{"formula": "Nb-Mo compound NbMo2", "sg": "#164", "xc": "MACE-MPA-0 (machine-learned potential)", "mean atomic volume [A^3/atom]": 16.5}